Simulation summary

Fe7Mn in I4/mmm, tetragonal
functional: MACE-MPA-0 (machine-learned potential)
cell volume per atom: 12 Å^3/atom

MnBaP in P4/nmm, tetragonal
functional: GGA-PBEsol
cell volume per atom: 24 Å^3/atom